First-principles data

| Formula | Symmetry | Method | Elastic stiffness C46 [GPa] |
|---|---|---|---|
| ordered Ba₂.₅Sr₀.₅Ga₂ | C2/m, monoclinic | r2SCAN | 2.9 |